DFT results

1. AgInSe2O8 [C2/m, No. 12]: hybrid DFT (HSE06) calculated Eg 2.77 eV
2. ordered Sr0.5Ca0.5Te [R-3m, No. 166]: DFT-LDA calculated Eg 1.56 eV
3. Hf2Zr2Se5Te3 [Pm, No. 6]: HSE06+D3(BJ) calculated Eg 0.00 eV
4. B2AlInPAs3 [Cm, No. 8]: LAK calculated Eg 0.67 eV
5. In2Al5P3As4 [R3m, No. 160], -1.5% uniaxial strain along [0001]: DFT (r2SCAN) calculated Eg 1.66 eV
6. NaCl-type magnesium selenide: PBEsol+D3 calculated Eg 1.89 eV [experimental value: MgSe (zinc blende, F-43m): band gap 4.05 eV (300 K)]
7. AgInSnSe4 [I-4, No. 82]: hybrid DFT (HSE06) calculated Eg 1.63 eV [experimental value: AgInSnSe4 (tetragonal): band gap 0.94 eV]
8. HfNb3Ru2N6 [P3m1, No. 156]: DFT (PBEsol) calculated Eg 0.00 eV
9. Cd3Mg2STe4 [R3m, No. 160]: hybrid DFT (HSE06) calculated Eg 1.31 eV
10. LaRu2Si2B [P4/mmm, No. 123]: hybrid DFT (HSE06) calculated Eg 0.00 eV
11. LaYCu2S4 [P-3m1, No. 164], +0.75% biaxial strain in the (11-20) plane: M11 calculated Eg 7.68 eV
12. WO3 [Pm-3m], +2.25% shear strain between [001] and [110]: DFT (PBEsol) calculated Eg 0.54 eV [experimental value: unstrained WO3 (phase not stated): band gap 2.7 eV (indirect, approximate)]
13. SrNiTeO6 [P312, No. 149], +3.6% biaxial strain in the (0001) plane: hybrid DFT (HSE06) calculated Eg 2.87 eV
14. HfAuIn [F-43m, No. 216], +1% biaxial strain in the (001) plane: MS0 calculated Eg 0.46 eV
15. Ca6ZrSe8 [Fm-3m, No. 225], -2.4% biaxial strain in the (111) plane: r2SCAN+D3(BJ)-ATM calculated Eg 1.87 eV
16. D03 Fe3Ga [Fm-3m, No. 225], at 2 GPa: hybrid DFT (HSE06) calculated Eg 0.00 eV